DFT results

With RPBE//rev-vdW-DF2, we obtain for cyclo[CCCH2CH2CCCHCH]* on Ru(0001) (remark: the same calculation in rev-vdW-DF2 missed its lab check) a formation energy referenced to gas-phase CH4 and H2 of 10.34 eV. With r²SCAN+rVV10//rev-vdW-DF2, we obtain for CH3CH2CH2C adsorbed on Ni/Si-terminated NiSi(111) (remark: the same calculation in rev-vdW-DF2 missed its lab check) a formation energy referenced to gas-phase CH4 and H2 of 2.93 eV. Calculations on H_O (one H on an O site) in amorphous InGaZnO4 (mean over 3 sites with 1 In + 2 Ga + 1 Zn around the site, Fermi level at the conduction band minimum, against ½O2 and ½H2) with HSE06 hybrid DFT (remark: a learned potential made the glass; not checked against measurements; some of its traps are shallow in r2SCAN, and may ionise in a larger cell) yield a formation energy at charge -1 of 5.16 eV. With HSE06 hybrid DFT, we obtain for interstitial H in amorphous In-Ga-Zn oxide (In:Ga:Zn = 1:2:1) (mean over sites, Fermi level at the conduction band minimum, against ½H2) (remark: a learned potential made the glass; not checked against measurements; some of its traps are shallow in r2SCAN, and may ionise in a larger cell) a formation energy at charge -1 of 0.52 eV. With rev-vdW-DF2, we obtain for Rh(C2H4)2Cp adsorbed on Rh(111) (remark: this method missed its lab check) a formation energy (against Rh(C2H4)2Cp(g)) of -1.41 eV and a formation energy (reference species: Rh(s), CH4(g), H2(g)) of 8.99 eV. Calculations on Si adatom on Mo(110) precovered with 12.5 C atoms per nm² (simulation cell of 1.12 nm² in the surface plane) with rev-vdW-DF2 (remark: this method missed its lab check on clean surfaces; the surface itself rearranges; the layer rearranges into a lower form than its reference; the layer has a lower arrangement that the search missed; may include a further rebuilding of the surface) yield a formation energy referenced to gas-phase SiH4 and H2 of -1.83 eV and a shift in adsorption energy vs. the clean surface (positive if weaker) of -0.68 eV. With HSE06 (relaxed in HSE06), we obtain for one added water molecule (whole or as two hydroxyls) in amorphous In-Ga-Zn oxide (In:Ga:Zn = 1:3:2) (at a site beside a void where it rests at charge 0 as two hydroxyls, with O bonded to Zn at 1.94 Å, In at 2.14 Å, Zn at 2.39 Å, and O bonded to Zn at 2.04 Å, In at 2.18 Å, In at 2.42 Å, Fermi level at the conduction band minimum, against water vapour) (remark: a learned potential made the glass; not checked against measurements, and a related check on crystals missed; without dispersion; one site in one model) a formation energy at charge 0 of -0.77 eV. Calculations on oxygen interstitial defect in amorphous In-Ga-Zn oxide of metal composition In:Ga:Zn = 1:3:6 (at a site where it rests at charge 0 as a peroxide ion, with O bonded to Ga at 1.92 Å, Zn at 2.23 Å, and O bonded to Ga at 1.92 Å, Ga at 1.94 Å, Fermi level at the conduction band minimum, against ½O2) with HSE06 hybrid DFT (remark: a learned potential made the glass; not checked against measurements, and a related check on crystals missed; a single hole may be bound too weakly; one site in one model; a lower form of another sort isn't counted) yield a formation energy at charge -1 of 0.43 eV. Calculations on CCO adsorbed on Ir(111) with a precoverage of 3.9 CO nm⁻² (simulation cell of 1.03 nm² in the surface plane) with r²SCAN+rVV10//rev-vdW-DF2 (remark: the same calculation in rev-vdW-DF2 missed its lab check on clean surfaces) yield a reaction energy to form it from the gases CH4, H2O and H2 of 3.20 eV and a shift in adsorption energy vs. the clean surface (positive if weaker) of 0.17 eV. Calculations on SiHBr adsorbed on Si/Ti-terminated C54-TiSi2(131) (axes a < b < c) with rev-vdW-DF2 (remark: this method missed its lab check; some starts fell apart, so it may be short-lived) yield a reaction energy to form it from the gases SiH4, HBr and H2 of -2.49 eV. Calculations on a near-interface H_i at the GaN(0001)/Al2SiO5 interface (5.1 Å into the GaN from interface 2, the N face, (000-1), of GaN against Al2SiO5, bonded to 1 Ga + 1 N at charge +1, bonded to 3 Ga at charge -1, Fermi level at the VBM of GaN, against H2 molecules) with HISS (remark: one site in one model; not checked against measurements) yield a formation energy of the defect with charge q = +1 of -1.02 eV, a formation energy of the defect with charge q = 0 of 3.13 eV and a formation energy of the defect with charge q = -1 of 5.42 eV. With rev-vdW-DF2, we obtain for Ta(NH)I5 on N-terminated ε-TaN(10-11) (remark: this method missed its lab check; a pose with a barely broken bond is lower; some starts fell apart, so it may be short-lived) an E_f (vs. Ta(s), HI(g), NH3(g), H2(g)) of -7.71 eV. Calculations on HfHN adsorbed on Hf/N-terminated HfN(100) with RPBE//rev-vdW-DF2 (remark: the same calculation in rev-vdW-DF2 missed its lab check; the program warned about an electronic state) yield a formation energy (reference species: Hf(s), NH3(g), H2(g)) of 0.02 eV. With r2SCAN meta-GGA, we obtain for substitutional N at the O site in amorphous In2O3 (mean over sites, Fermi level at the conduction band minimum, against ½N2 and ½O2) (remark: a learned potential made the glass; not checked against measurements, and a related check on crystals missed; a single hole may be bound too weakly) a formation energy at charge 0 of 4.69 eV. Calculations on substitutional F at the O site in a-InGaZnO with In:Ga:Zn = 4:1:1 (EF = E_CBM, chemical potentials from ½F2 and ½O2, O site with bonds of 2.00 Å to Ga, 2.07 Å to Zn, and 2.27 and 2.30 Å to In before substitution) with HISS (remark: a learned potential made the glass; not checked against measurements; one site in one model) yield a formation energy at charge +1 of -1.42 eV. Calculations on CF2C(O)CHC(CF2)O* on Cu(111) with rev-vdW-DF2 (remark: this method missed its lab check) yield a formation energy w.r.t. H2O(g) + CH4(g) + HF(g) + H2(g) of 10.15 eV.